DFT results

| compound | symmetry | system | method | magnetic moment per atom [μB/atom] |
|---|---|---|---|---|
| MnFe2Ni | I4/mmm | (100) surface, 3.5 Å film | HSE | 2.86 |
| MnFe2CoPt2 | P4mm | (1 1 0) slab, slab thickness = 3.7 Å | GGA-PBEsol | 2.06 |